RPBE ΔSCF on r²SCAN+rVV10 geometries run on bare Ir(111), Zr atom (bonded to 4 N, and to 2 Ir of the surface) of intact adsorbed Zr(NMe2)4, coverage 0.98 per nm² (remark: not checked against measurements; less sure for a transition metal in a compound) finished: core-level Zr 3d5/2 binding-energy shift (relative to Zr bonded to 4 N in gaseous Zr(NMe2)4, after adding the adsorbate-free surface's work function) = 0.27 eV
r²SCAN ΔSCF on r²SCAN+rVV10 geometries run on hydroxylated m-ZrO2(-111) slab with 4.5 bridge-bonded OH per nm² of surface, surface Zr atom (bonded to 6 O, and to O of the adsorbate; 1.6 Å below the adsorbate-free surface's top heavy atom; one of 2 alike) beside the adsorbed product of the step O-H* + MoO2Cl2 → O-MoO2Cl* + HCl, surface coverage 0.75 nm⁻² (remark: its lab check passed, but had no case like this; the product may have lower forms; less sure for a transition metal in a compound) finished: Zr 3d5/2 chemical shift referenced to the substrate's own Zr 3d5/2 line = 0.04 eV, Zr 3d5/2 XPS shift due to initial-state effects, measured from the substrate's own peak = -0.03 eV, screening component of the substrate-referenced zirconium 3d5/2 binding-energy shift = 0.07 eV